First-principles data

According to r2SCAN on r2SCAN+rVV10 geometries, a C atom (bonded to 2 O and C, and to N of the surface) of intact adsorbed acetic acid on aminated (001)-oriented monoclinic HfO$_2$ with surface densities of 3.8 nm⁻² for bridging NH$_2$ and 3.8 nm⁻² for bridging OH (at a coverage of 0.95/nm²) (remark: the surface is metastable, as it has a lower form; at best metastable, as a reacted form is lower; a bond of the surface opens) has a C Bader charge (ground state) of 1.45 e, a net Bader charge of the core-ionized carbon atom, core-hole charge included of 0.28 e and an increase in the adsorbate's Bader electron population with the core hole (an overestimate of the charge transfer) of 0.67.

At the r2SCAN on r2SCAN+rVV10 geometries level, a C atom (in a molecule with no bond to the surface; bonded to H and 2 O) of intact adsorbed HCOOH on hydroxylated α-Al2O3(0001), with 15.3 bridging OH per nm² (coverage 0.73 per nm²) shows a C Bader charge (ground state) of 1.66 e.

At the r2SCAN on r2SCAN+rVV10 geometries level, a C atom (bonded to 3 H and S) of intact adsorbed MeSO3H on Ru(0001) (clean surface) (at a coverage of 0.99/nm²) (remark: at best metastable, as a reacted form is lower; the hole is probably overscreened in this small cell; a charge-transfer final state, so the main line may lie higher) shows a net Bader charge of the core-ionized carbon atom, core-hole charge included of -1.20 e and an increase in the adsorbate's Bader electron population with the core hole (an overestimate of the charge transfer) of 0.58.

According to r2SCAN on r2SCAN+rVV10 geometries, a C atom (in CH3; bonded to 3 H, and to Si of the surface) of reacted AlMe3 (split into C2H7AlO (with OH from the slab, on O) and CH3 (on Si)) on dimerized Si(100) (2×1) fully covered by OH/H pairs, one per dimer, with the OH groups in line along one side of the row (at a coverage of 0.85/nm²) (remark: other products may be lower) has a C Bader charge (ground state) of -0.65 e, a net Bader charge of the core-ionized carbon atom, core-hole charge included of -1.37 e and an increase in the adsorbate's Bader electron population with the core hole (an overestimate of the charge transfer) of 0.27.

According to r2SCAN on r2SCAN+rVV10 geometries, a C atom (in C3H7AlO; bonded to 3 H and C; one of 2 alike) of the adsorbed product of the step O-H* + O-AlMe(OiPr)* → (O)2Al(OiPr)* + CH4 (earlier: AlMe2(OiPr) monomer binds at O-H and loses Me as CH4) on amorphous SiO2 with 4.1 OH per nm² (coverage 0.69 per nm²) (remark: one small patch, and a learned potential made the glass; the surface is metastable, as it has a lower form; the product may have lower forms) has a C Bader charge (ground state) of 0.03 e, a net Bader charge of the core-ionized carbon atom, core-hole charge included of -1.12 e, an increase in the adsorbate's Bader electron population with the core hole (an overestimate of the charge transfer) of 0.06 and an initial-state C 1s CLS range over like atoms (max − min) of 0.26 eV.

According to r2SCAN on r2SCAN+rVV10 geometries, a C atom (bonded to 3 H and C) of intact adsorbed MeCHO on 0.5 ML O(3-fold hollow)/Mo(110)-(2×1) (at a coverage of 0.89/nm²) has a C Bader charge (ground state) of 0.06 e, a net Bader charge of the core-ionized carbon atom, core-hole charge included of -1.12 e and an increase in the adsorbate's Bader electron population with the core hole (an overestimate of the charge transfer) of 0.48.

At the r2SCAN on r2SCAN+rVV10 geometries level, a C atom (in C10H8Ru; bonded to H, 2 C and Ru; C-C 1.42 to 1.45 Å, C-Ru 2.21 Å; one of 4 alike) of reacted RuCp2 (split into C10H8Ru (on Ir) and 2 × H (on Ir)) on Ir(111) (clean surface) (at a coverage of 0.98/nm²) (remark: other products may be lower) shows a C Bader charge (ground state) of -0.09 e, a net Bader charge of the core-ionized carbon atom, core-hole charge included of -1.24 e and an increase in the adsorbate's Bader electron population with the core hole (an overestimate of the charge transfer) of 0.73.

At the r2SCAN on r2SCAN+rVV10 geometries level, a C atom (in C10H24N3W; bonded to N and 3 C; one of 2 alike) of the adsorbed product of the step N-H* + W(NtBu)2(NMe2)2 → N-W(NtBu)2(NMe2)* + HNMe2 on β-Si$_3$N$_4$(0001) surface with 6.0 NH$_2$ and 6.0 NH groups per nm² (at a coverage of 0.67/nm²) (remark: the product may have lower forms) shows a C Bader charge (ground state) of 0.45 e, a net Bader charge of the core-ionized carbon atom, core-hole charge included of -0.66 e, an increase in the adsorbate's Bader electron population with the core hole (an overestimate of the charge transfer) of 0.13 and an initial-state C 1s CLS range over like atoms (max − min) of 0.12 eV.